Simulation summary

When an isolated sheet of O1-nickel dioxide (space group P-3m1) (2 layers) is calculated with PBE+D2, the IP is 7.85 eV.

When Se on the As site (SeAs) in InGa₂AsSb₂ (space group P3m1) (1 in 4) is calculated with PBEsol, the cell length a is 4.357 angstrom, the lattice constant c is 10.59 angstrom, the mean distance between the dopant and its 4 nearest neighbours is 2.703 angstrom and the volumetric strain based on volume per atom is 1.486 %.

When GeSi11 (space group P-4m2) is calculated with r2SCAN, the calculated maximum bandgap in the neighbourhood of the Fermi energy is 0.724 eV and the calculated HOMO-LUMO energy gap ΔEHL is 0.724 eV.

We ran r2SCAN on Ti₃Mo₃Al₂C₄ (space group P3m1) and found that its electronic DOS in a window of about ±0.4 eV centered on the Fermi energy is 0.398 states/eV per atom.

When an isolated sheet of SnGeBi₄Se₈ (space group Cm) (2 layers) is calculated with r2SCAN+D3(BJ), the energy of cleavage is 0.36 J/m^2.

We ran HSE06@PBE on an isolated sheet of SnPtS₃Se (space group Pm) (1 layer) and found that its calculated minimum direct energy gap is 2.460 eV.

We ran PBE on the (11-20) surface of Ga3SbAs2 (space group P3m1) (6.3 Å film) and found that its IP is 4.89 eV.

When the (001) surface plane of rock-salt lead telluride (space group Fm-3m) (6.4 Å film) is calculated with WC, the electron affinity χ is 3.31 eV. Experimentally, PbTe (Fm-3m) has an electron affinity of 4.6 eV.